Calculated properties

With r2SCAN+rVV10, we obtain for the reaction W(CO)6 → W(CO)5* + CO (neutral ligand's displacement) on α-cristobalite SiO2(101) with 4.9 single silanols per nm² (1.63 nm² cell) a Bader charge of the reacting O atom at the transition state of -1.46 e, a Bader charge of the reacting W atom at the transition state of 1.65 e and a Bader charge of the reacting C atom at the transition state of 1.08 e.
With r2SCAN on r2SCAN+rVV10 geometries, we obtain for intact adsorbed GaMe3 on bare a-InGaZnO4 (surface coverage 0.86 nm⁻²) (remark: one small patch, and a learned potential made the glass; at best metastable, as a reacted form is lower) an adsorbate-induced VL shift vs. the surface before adsorption of -0.41 eV.
With rev-vdW-DF2, we obtain for the decomposition of surface-bound CCCC to 2 surface-bound C2 fragments on aluminum/scandium-terminated Al3Sc(111) a C–C separation in the transition state of the bond undergoing scission of 1.92 angstrom, a ν_imag of the transition state (magnitude, slab frozen) of 373 cm^-1 and a ZPE difference between transition state and initial state of -0.06 eV.
Calculations on SiH2Cl2 + SiH4 → SiH3SiH2Cl + HCl (silylation, gas phase) with ωB97X-D3(BJ) yield a 298 K reaction entropy at 1 bar of 16.2 J/(mol K) and a ZPE correction to ΔH_rxn of -4.1 kJ/mol.
Calculations on gaseous SnClBr2 (name: dibromochlorotin) with ωB97M-V without VV10//ωB97X-D3(BJ) yield an electric dipole moment of 1.80 D.
Calculations on benzene adsorbed on bare CoSi2(111), ending in a Si-Co-Si trilayer (coverage 0.91 per nm², intact) with rev-vdW-DF2 yield a d_min(C_ads-Co_surf) of 2.16 angstrom.
Calculations on a Si atom (bonded to 2 F) of gaseous silicon difluoride (SiF2) (isolated molecule) with r2SCAN on r2SCAN+rVV10 geometries yield a ground-state partial charge on Si from Bader analysis of 1.70 e and a QTAIM charge of Si in the presence of the core hole, including the hole's charge of 2.27 e.
Calculations on the reaction Mo(NH)(PF3)2* → Mo(PF3)2* + NH* on Mo/N-terminated β-Mo2N(001) with RPBE//rev-vdW-DF2 (remark: this method puts whole depositions too far uphill) yield a reaction energy relative to isolated adsorbed species, without coadsorbate interactions of 0.37 eV.